r2SCAN predicts that a neutral N vacancy in AcGaN (P4/nmm) has a change in net spin moment caused by a single vacancy of 0.00 μB.